First-principles data

When orthorhombic sodium chromium nitride (Na3CrN3) (Cmc21) is calculated with r2SCAN shifted to the HSE06 gap, the theoretical onset above band gap is 0.29 eV, the onset of direct absorption at 10 per μm is 1.72 eV and the efficiency of an ideal solar cell 0.5 μm thick by direct absorption is 23.9 %.
When Na2CdO2 (P21/c) is calculated with r2SCAN shifted to the HSE06 gap, the theoretical onset above band gap is 0.06 eV, the onset of direct absorption at 10 per μm is 3.04 eV, the direct absorption at 589 nm is 0.00 per μm and the efficiency of an ideal solar cell 0.5 μm thick by direct absorption is 15.3 %.
We ran r2SCAN+rVV10 shifted to the HSE06 gap on K2Ca2AsP (P4mm) and found that its theoretical onset above band gap is 0.27 eV, its onset of direct absorption at 10 per μm is 2.89 eV, its direct absorption at 589 nm is 0.00 per μm and its efficiency of an ideal solar cell 0.5 μm thick by direct absorption is 10.7 %.
We ran r2SCAN+rVV10 shifted to the HSE06 gap on Ti2N2BrCl (Pmm2) and found that its theoretical onset above band gap is 0.00 eV, its onset of direct absorption at 10 per μm is 3.15 eV, its direct absorption at 589 nm is 5.9 per μm and its efficiency of an ideal solar cell 0.5 μm thick by direct absorption is 30.4 %.
We ran r2SCAN+rVV10 shifted to the HSE06 gap on Pr2SnI2 (P-3m1) (remark: 4f levels left out) and found that its theoretical onset above band gap is 0.39 eV, its onset of direct absorption at 10 per μm is 0.65 eV, its direct absorption at 589 nm is 17 per μm and its efficiency of an ideal solar cell 0.5 μm thick by direct absorption is 1.0 %.
When monoclinic lithium lanthanum rhenium oxide (LiLa2ReO6) (P21/c) is calculated with r2SCAN shifted to the HSE06 gap, the theoretical onset above band gap is 0.08 eV, the onset of direct absorption at 10 per μm is 1.76 eV, the direct absorption at 589 nm is 0.64 per μm and the efficiency of an ideal solar cell 0.5 μm thick by direct absorption is 23.0 %.
When triclinic cesium thallium vanadium sulfide (CsTlVS3) (P-1) is calculated with r2SCAN+rVV10 shifted to the HSE06 gap, the theoretical onset above band gap is 0.19 eV, the onset of direct absorption at 10 per μm is 2.72 eV, the direct absorption at 589 nm is 1.5 per μm and the efficiency of an ideal solar cell 0.5 μm thick by direct absorption is 14.8 %.
We ran r2SCAN+rVV10 shifted to the HSE06 gap on monoclinic C4H10Cl4O2W (Cc) and found that its theoretical onset above band gap is 0.01 eV, its onset of direct absorption at 10 per μm is 4.29 eV, its direct absorption at 589 nm is 0.24 per μm and its efficiency of an ideal solar cell 0.5 μm thick by direct absorption is 7.7 %.